Computed values

rhombohedral Cr4Mo intermetallic [R-3m, rhombohedral] / PET-OMat-S (machine-learned potential) / elastic modulus C44: 125.0 GPa / Poisson's ratio (Hill): 0.285 / polycrystalline longitudinal elastic wave velocity vl: 6.628 km/s / vt (polycrystal): 3.637 km/s / Debye temperature from elastic wave velocities: 520.2 K
Cu2CoCl4 [I-42m] / HSE03 / highest spin magnetic moment among all atomic sites: 2.631 μ_B
CoNi8CuSn2 [P3m1] / AM05 (remark: doubtful: it includes the strain energy of another functional's geometry) / formation enthalpy: 0.0 eV/atom
half-Heusler ErNiSb [F-43m, cubic], +2% equibiaxial strain in (110) / PBEsol+DMFT / maximum long-time d-shell magnetic moment in the paramagnetic phase: 0.000 μ_B / maximum instantaneous local moment of a d shell: 0.953 μ_B
tetragonal FeZn2 intermetallic [I4/mmm, tetragonal], parallel spins / DFT-PBEsol / density of electronic states g(E) within roughly 0.4 eV on either side of the Fermi level: 0.488 states/eV per atom / spin polarization near EF: -26.89 % / highest spin magnetic moment among all atomic sites: 2.327 μ_B
Al6Si5 [R-3c], +2% uniaxial strain along [0001] / MVS / mh* (harmonic average over directions): 0.361 m₀
Si2GeC3 [Cm], +0.8% biaxial strain in the (100) plane / DFT-r2SCAN (remark: doubtful) / CBM effective mass: 0.40 m₀
trigonal strontium magnesium iron oxide (Sr3MgFe2O9) [P-3m1, trigonal], -4.5% equibiaxial strain in (0001) / DFT-PBEsol / mh* (harmonic average over directions): 1.147 m₀ / highest spin magnetic moment among all atomic sites: 2.182 μ_B / strain energy Es: 50.26 meV per atom / mean in-plane stress σ∥ (positive = tensile): -16.74 GPa
pyrite-type SnO2, shear strain of +2.25% between the [110] and [001] directions / DFT-r2SCAN / strain energy Es: 2.206 meV per atom / τ: 2.756 GPa
monoclinic CuAgIn2S3Te [Cm, monoclinic] / MS2 (remark: doubtful: it includes the strain energy of another functional's geometry) / formation enthalpy: -0.4 eV/atom
tetragonal LuGa2Al2 intermetallic [I4/mmm, tetragonal], -1% equibiaxial strain in (001) / r²SCAN-L (remark: doubtful) / density of electronic states g(E) within roughly 0.2 eV on either side of the Fermi level: 0.359 states/eV per atom
Y2Al3Si2 [C2/m], -3.6% biaxial strain in the (100) plane / DFT (LDA) / density of electronic states g(E) within roughly 0.2 eV on either side of the Fermi level: 0.298 states/eV per atom